First-principles data

Compound	Case	Functional	Remark	Static permittivity perpendicular to c (at fixed strain)	Static permittivity along c (at fixed strain)
Sc-doped wurtzite AlN with Sc on 12.5% of cation sites	unstressed, disorder represented by a single Al<sub>42</sub>Sc<sub>6</sub>N<sub>48</sub> quasirandom cell	DFT-LDA	-	8.73	10.85
wurtzite AlN co-doped with Mg (8.33% of cation sites) and Zr (8.33% of cation sites)	(0001) film, ε<sub>xx</sub> = ε<sub>yy</sub> = -1%, single SQS cell (Al<sub>40</sub>Mg<sub>4</sub>Zr<sub>4</sub>N<sub>48</sub>)	r2SCAN+rVV10	not checked against measurements	8.47	10.82
wurtzite-structure AlN with an overall cation-site La fraction of 25% and the dopants placed only in every other basal plane	Al<sub>36</sub>La<sub>12</sub>N<sub>48</sub> supercell, zero stress	GGA-PBEsol	-	14.30	13.46
Al<sub>0.75</sub>Sc<sub>0.25</sub>N:As (wurtzite, 4.17% of anion sites substituted)	unstressed, disorder represented by a single Al<sub>36</sub>Sc<sub>12</sub>N<sub>46</sub>As<sub>2</sub> quasirandom cell	r2SCAN+rVV10	-	9.76	12.64